{"formula": "a-InZnO (In:Zn = 1:5)", "case": "Zn atom (bonded to 4 O; 3.90 Å from the defect) at interstitial H (charge -1; as H on metal; nearest metals Zn at 1.7 Å, Zn at 1.7 Å, Zn at 2.6 Å, In at 2.6 Å and In at 3.3 Å)", "xc": "LAK on r2SCAN geometries", "remark": "such values missed their lab check; a learned potential made the glass; usually not the lowest form at this charge", "⁶⁷Zn quadrupolar coupling constant C_Q [MHz]": 21.2}
{"formula": "non-crystalline In–Ga–Zn oxide with [In]:[Ga]:[Zn] = 1:1:2", "case": "Zn atom (bonded to 4 O; to 5 O without the defect; 2.90 Å from the defect) at interstitial H (charge -1; as H on metal; nearest metals Zn at 1.6 Å, Ga at 1.8 Å, Zn at 2.9 Å, Ga at 3.0 Å and Ga at 3.3 Å)", "xc": "r2SCAN", "remark": "such values missed their lab check; a learned potential made the glass; usually not the lowest form at this charge; includes a lasting rearrangement of the glass", "⁶⁷Zn quadrupolar coupling constant C_Q [MHz]": -23.3, "EFG tensor asymmetry": 0.61}
{"formula": "amorphous In-Ga-Zn oxide (In:Ga:Zn = 1:3:6)", "case": "Zn atom (bonded to 5 O; to 4 O without the defect; 2.45 Å from the defect) at interstitial H (charge -1; as a hydroxyl; nearest metals Zn at 2.4 Å, Zn at 2.4 Å, Ga at 2.6 Å, In at 2.7 Å and Ga at 3.0 Å)", "xc": "HSE06 on r2SCAN geometries", "remark": "such values missed their lab check; a learned potential made the glass; metals trap two of the electrons, and in HSE06 such forms are almost never as stable as charge +1; includes a lasting rearrangement of the glass", "⁶⁷Zn quadrupolar coupling constant C_Q [MHz]": 23.4}
{"formula": "amorphous In-Ga-Zn oxide (In:Ga:Zn = 4:1:1)", "case": "Zn atom (bonded to 4 O; 3.96 Å from the defect) at an O vacancy holding one H (charge +1; as H on metal; the missing O was bonded to 2 In and 1 Ga; nearest metals Ga at 1.7 Å, In at 2.4 Å, In at 2.6 Å, In at 3.3 Å and In at 3.6 Å)", "xc": "r2SCAN", "remark": "such values missed their lab check; a learned potential made the glass", "⁶⁷Zn quadrupolar coupling constant C_Q [MHz]": 9.0, "EFG tensor asymmetry": 0.59}
{"formula": "amorphous Ga-Zn oxide (Ga:Zn = 1:2)", "case": "Zn atom (bonded to 4 O at 1.91 to 2.06 Å) (the 3rd highest in coupling of 3 such), defect-free, quenched sample 4", "xc": "r2SCAN with semicore states", "remark": "such values missed their lab check; a learned potential made the glass", "⁶⁷Zn quadrupolar coupling constant C_Q [MHz]": -23.2}
{"formula": "non-crystalline InGaZnO₄", "case": "Zn atom (bonded to 3 O; to 4 O without the defect; 2.40 Å from the defect) at an O vacancy (charge +2; the missing O was bonded to 4 Zn; nearest metals Zn at 2.3 Å, Zn at 2.4 Å, Zn at 2.4 Å, Zn at 3.3 Å and Zn at 3.4 Å)", "xc": "r2SCAN", "remark": "such values missed their lab check; a learned potential made the glass", "⁶⁷Zn quadrupolar coupling constant C_Q [MHz]": 56.5, "EFG tensor asymmetry": 0.17}
{"formula": "a-GaZnO (Ga:Zn = 2:1)", "case": "Zn atom (bonded to 4 O; 3.93 Å from the defect) at interstitial H (charge -1; as a hydroxyl; nearest metals Zn at 2.3 Å, Ga at 2.4 Å, Ga at 2.5 Å, Ga at 2.7 Å and Ga at 2.8 Å)", "xc": "HSE06 on r2SCAN geometries", "remark": "such values missed their lab check; a learned potential made the glass; metals trap two of the electrons; includes a lasting rearrangement of the glass", "⁶⁷Zn quadrupolar coupling constant C_Q [MHz]": 34.8}
{"formula": "a-InZnO (In:Zn = 1:2)", "case": "Zn atom (bonded to 4 O; 2.38 Å from the defect) at interstitial H (charge -1; as a hydroxyl; nearest metals Zn at 2.4 Å, Zn at 2.5 Å, In at 2.9 Å, Zn at 3.0 Å and In at 3.1 Å)", "xc": "LAK on r2SCAN geometries", "remark": "such values missed their lab check; a learned potential made the glass; it may ionize in a larger cell; metals trap two of the electrons, and in HSE06 such forms are almost never as stable as charge +1; includes a lasting rearrangement of the glass; the sign means little, as η is near 1", "⁶⁷Zn quadrupolar coupling constant C_Q [MHz]": 19.1}
{"formula": "a-GaZnO (Ga:Zn = 1:5)", "case": "Zn atom (bonded to 4 O; 2.59 Å from the defect) at an O vacancy with one H 2.1 Å away (charge -1; as H on metal; the missing O was bonded to 1 Ga and 2 Zn; the metals nearest to the vacant site are Ga at 1.4 Å, Zn at 1.7 Å, Zn at 1.7 Å, Zn at 2.9 Å and Ga at 3.2 Å)", "xc": "HSE06 on r2SCAN geometries", "remark": "such values missed their lab check; a learned potential made the glass; metals trap two of the electrons, and in HSE06 such forms are almost never as stable as charge +1", "⁶⁷Zn quadrupolar coupling constant C_Q [MHz]": -17.9}
{"formula": "amorphous Ga-Zn oxide (Ga:Zn = 1:1)", "case": "Zn atom (bonded to 4 O; 4.00 Å from the defect) at an O vacancy holding one H (charge +1; as H on metal; the missing O was bonded to 2 Ga and 2 Zn; nearest metals Ga at 1.8 Å, Ga at 2.1 Å, Zn at 2.4 Å, Zn at 2.4 Å and Zn at 3.5 Å)", "xc": "HSE06 on r2SCAN geometries", "remark": "such values missed their lab check; a learned potential made the glass", "⁶⁷Zn quadrupolar coupling constant C_Q [MHz]": 20.6}
{"formula": "a-InZnO (In:Zn = 1:1)", "case": "Zn atom (bonded to 4 O at 1.92 to 2.11 Å), sample 7, generated by quenching, no defect introduced", "xc": "r2SCAN with semicore states", "remark": "such values missed their lab check; a learned potential made the glass", "⁶⁷Zn quadrupolar coupling constant C_Q [MHz]": 25.8}
{"formula": "a-InZnO (In:Zn = 1:3)", "case": "Zn atom (bonded to 4 O; 3.39 Å from the defect) at an O vacancy (charge 0; the missing O was bonded to 4 Zn; nearest metals Zn at 1.2 Å, Zn at 1.5 Å, Zn at 2.6 Å, Zn at 3.0 Å and Zn at 3.0 Å)", "xc": "r2SCAN", "remark": "such values missed their lab check; a learned potential made the glass; it may ionize in a larger cell; includes a lasting rearrangement of the glass", "⁶⁷Zn quadrupolar coupling constant C_Q [MHz]": 14.6, "EFG tensor asymmetry": 0.61}
{"formula": "non-crystalline In–Ga–Zn oxide with [In]:[Ga]:[Zn] = 3:2:1", "case": "Zn atom (bonded to 5 O; 3.63 Å from the defect) at interstitial H (charge -1; as a hydroxyl; nearest metals Ga at 2.5 Å, Ga at 2.6 Å, Ga at 2.6 Å, In at 2.8 Å and In at 2.8 Å)", "xc": "HSE06 on r2SCAN geometries", "remark": "such values missed their lab check; a learned potential made the glass; it may ionize in a larger cell; metals trap two of the electrons, and in HSE06 such forms are almost never as stable as charge +1; includes a lasting rearrangement of the glass", "⁶⁷Zn quadrupolar coupling constant C_Q [MHz]": -11.8}
{"formula": "amorphous In-Ga-Zn oxide (In:Ga:Zn = 5:1:6)", "case": "Zn atom (bonded to 4 O; 2.62 Å from the defect) at an O vacancy with one H 3.3 Å away (charge -1; as H on metal; the missing O was bonded to 2 In and 2 Zn; the metals nearest to the vacant site are In at 1.6 Å, Zn at 1.8 Å, Zn at 2.0 Å, Zn at 2.3 Å and Zn at 3.6 Å)", "xc": "HSE06 on r2SCAN geometries", "remark": "such values missed their lab check; a learned potential made the glass; it may ionize in a larger cell; metals trap two of the electrons, and in HSE06 such forms are almost never as stable as charge +1", "⁶⁷Zn quadrupolar coupling constant C_Q [MHz]": 23.5}
{"formula": "non-crystalline In–Ga–Zn oxide with [In]:[Ga]:[Zn] = 5:1:3", "case": "Zn atom (bonded to 4 O; 2.97 Å from the defect) at interstitial H (charge +1; as a hydroxyl; nearest metals Zn at 2.3 Å, Zn at 2.4 Å, Zn at 2.6 Å, In at 2.8 Å and Zn at 3.0 Å)", "xc": "r2SCAN", "remark": "such values missed their lab check; a learned potential made the glass", "⁶⁷Zn quadrupolar coupling constant C_Q [MHz]": 25.9, "EFG tensor asymmetry": 0.76}
{"formula": "non-crystalline In–Ga–Zn oxide with [In]:[Ga]:[Zn] = 2:1:3", "case": "Zn atom (bonded to 5 O; 2.56 Å from the defect) at interstitial H (charge -1; as H on metal; nearest metals Zn at 1.7 Å, Zn at 1.7 Å, Zn at 2.6 Å, Zn at 2.7 Å and Zn at 3.0 Å)", "xc": "HSE06 on r2SCAN geometries", "remark": "such values missed their lab check; a learned potential made the glass; usually not the lowest form at this charge; includes a lasting rearrangement of the glass", "⁶⁷Zn quadrupolar coupling constant C_Q [MHz]": 13.1}